Ga vacancy near the Al2O3/Ga-terminated GaAs(001) interface, at 6.1 Å into GaAs off interface 1, the cation-terminated GaAs (001) upper face bordering Al2O3, with bonds to 4 As / HISS (remark: one site in one model; a metastable level in HSE06; the defect moves or rebonds away from this site; not converged with the cell's size; the same calculation in HSE06 missed its lab check) / transition level above valence band of GaAs (+1/0) 1.17 eV
O vacancy near the HfO2/Ga-terminated GaAs(001) interface, 2.3 Å into the amorphous HfO2 from interface 2, the lower cation-terminated (001) face of GaAs against HfO2, at a site bonded to 3 Hf / HSE (remark: one site in one model; one charge is only metastable; the defect moves or rebonds away from this site; a charge may be bound only by the small cell; this method missed its lab check) / transition level above valence band of GaAs (+1/0) 2.25 eV / transition level below conduction band of GaAs (+1/0) -1.00 eV / transition level above valence band of amorphous HfO2 (+1/0) 4.43 eV / transition level below conduction band of amorphous HfO2 (+1/0) 1.12 eV